At the SevenNet-l3i5 (machine-learned potential) level, Hf3C2N (I4/mmm) shows a formation enthalpy of -1.3 eV per atom.
According to r2SCAN, trigonal GaAl$_2$As$_3$ (P3m1, #156) (remark: without LO-TO splitting) has a highest-frequency Γ mode without LO–TO splitting of 380 1/cm.
According to PBEsol, tetragonal AgCuCdSnTe$_4$ (I$\bar{4}$, #82) (with the lattice vectors of AgCuZnSnTe$_4$) has a lowest ω$_{opt}$(Γ) (< 0 if imaginary) of 23.73 1/cm.
According to HSE06+D3, H6O2ICl (R3m) (-2% biaxial strain in the (0001) plane) has a mean atomic volume of 14 Å3/atom.
According to PBEsol, monoclinic La$_2$Y$_2$GePTe$_2$ (P2/m, #10) has a mean atomic volume of 28 Å3/atom.
According to PBEsol, Cd4MgSe5 (I-4m2) has a bulk elastic modulus of 51 GPa.
At the r2SCAN level, rhombohedral Sr$_2$AuZn (R3m, #160) shows a lowest ω$_{opt}$(Γ) (< 0 if imaginary) of 68.40 1/cm.
At the BEEF-vdW level, orthorhombic RuAu$_3$ (Cmmm, #65) (with the lattice vectors of RuRh$_3$) shows a density of states N(E) averaged over approximately E$_F$ ± 0.2 eV of 0.819 states/eV per atom and an average Fermi velocity of 3.755 10⁵ m/s.
According to HSE06+D3, β-GaS (P63/mmc) (+1.12% shear strain between [1-100] and [11-20]) (remark: without LO-TO splitting) has a highest-frequency Γ mode without LO–TO splitting of 370 1/cm. In experiments on unstrained GaS (β, P63/mmc), the highest zone-centre phonon is 357.6 cm⁻¹ (298 K, A1g mode, Raman).
At the PBEsol level, cubic V$_6$PdSi (Pm$\bar{3}$, #200) shows a mean atomic volume of 13 Å3/atom.
According to r2SCAN, zircon lutetium orthovanadate (at p = 6 GPa) has a unit-cell parameter a of 6.920 Å, a lattice parameter c of 6.158 Å, a density of 6.529 g/cm3 and an average nearest-neighbor distance ⟨d$_{NN}$⟩ of 1.780 Å. Measurements on LuVO4 (zircon type, I41/amd) at ambient pressure find a = 7.024, c = 6.232 Å and a density of 6.23 g/cm³.
According to r2SCAN+D3(BJ), TaWV2S8 (Pmm2) (+1.6% biaxial strain in the (010) plane) has a mean atomic volume of 19 Å3/atom.
According to r2SCAN+D4, rhombohedral cesium hexafluorobromate (CsBrF$_6$) (R$\bar{3}$m, #166) (+0.75% equibiaxial strain in (11$\bar{2}$0)) has an elastic strain energy of 0.165 meV/atom and a mean in-plane stress (negative in compression) of 0.170 GPa.
At the PET-MAD-S 1.6 (machine-learned potential) level, monoclinic In$_3$GaTeS$_3$ (Pm, #6) (+0.5% equibiaxial strain in (001)) shows a mean atomic volume of 26 Å3/atom.
According to PET-OMAD-S (machine-learned potential), cubic Sr$_6$SnO$_8$ (Fm$\bar{3}$m, #225) has a bulk elastic modulus of 89 GPa.
According to mBJ, rhombohedral ZrGe$_4$SiN$_8$ (R3m, #160) has a calculated band-gap energy of 2.4 eV.